DFT results

Task: estimate the r²SCAN ΔSCF on r²SCAN+rVV10 geometries result for a surface Zn atom (bonded to 3 O, and to Cl of the adsorbate; 0.2 Å below the adsorbate-free surface's top heavy atom) beside the adsorbed product of the step Si2Cl6 → SiCl3* + SiCl3* (SiCl3 = trichlorosilyl) on wurtzite (B4) ZnO with a bare (10-10) surface (coverage 0.75 per nm²) (remark: its lab check passed, but had no case like this; its calibration, in a metal, may not carry over; the product may have lower forms).
Answer: core-level Zn 2p3/2 binding energy (from the vacuum level of the adsorbate-free surface, calibrated to one measured line) 1026.94 eV